Q: What does rev-vdW-DF2 give for Ru(CH3C(CH)C(CH2)CH3)(CO)3 adsorbed on RuAl(110) terminated by both Al and Ru atoms?
A: The longest C-C bond length within the adsorbate is 1.52 Å and the longest C-O bond length within the adsorbate is 1.25 Å.